crystal	symmetry	system	functional	remark	top zone-centre optical mode [cm^-1]
MgTiRuIr	F-43m	+1% biaxial strain in the (111) plane	hybrid DFT (HSE06)	without LO-TO splitting	356
Au5Sn	R32	at 20 GPa	DFT (PBEsol)	without LO-TO splitting	186
Zr2CrAu	Fm-3m	on the lattice of Zr2MoAu	PET-OMat-S (machine-learned potential)	without LO-TO splitting	167
trigonal N5 Nb2 Ru2 Ti1	P3m1, no. 156	-	DFT (PBEsol)	without LO-TO splitting	633
Cs2Pb2I2Cl3Br	Amm2	-	hybrid DFT (HSE06)	without LO-TO splitting	213
orthorhombic Mo5 Ta1	Cmmm, no. 65	-	EAM (force field)	without LO-TO splitting	273
NbCoPdSi2	I-4m2	-	DFT (r2SCAN)	without LO-TO splitting	554
pseudobrookite-type aluminium titanate	-	under uniaxial strain of -2% in the [001] direction	DFT (r2SCAN)	without LO-TO splitting	906
hexagonal Co1 Ir1 V1	P63/mmc, no. 194	+1.5% (0001) biaxial strain	MACE-MPA-0 (machine-learned potential)	without LO-TO splitting	202
BaSr2O3	P-3m1	-	DFT (PBEsol)	without LO-TO splitting	424
hexagonal Mg1 Rh5	P-62m, no. 189	-	DFT (PBEsol)	without LO-TO splitting	324
orthorhombic B4 Cu1 Ti3	Pmmm, no. 47	-	DFT (PBEsol)	without LO-TO splitting	879